Ba6 O15 Pt5 (#155); HSE12s (remark: doubtful: a missing or small moment may come from starting with too little spin, or none); calculated band gap 1.44 eV
Al1 N6 W5 (#156); r2SCAN; calculated band gap 0.00 eV